Simulation summary

DFT (PBEsol) run on Pd5Li2Sb in I4/mmm, tetragonal, cell parameters taken from Pd5Cu2Sb finished: mean nearest-neighbour distance = 2.628 Å, mean distance between the lithium site and the 12 closest atoms = 2.671 Å
HSE06+D3 run on BiAsS3 in R3m, rhombohedral, cell parameters taken from BiAsSe3 finished: mean nearest-neighbour distance = 2.659 Å, average distance from the S site to the atoms in its nearest-neighbour shell = 2.749 Å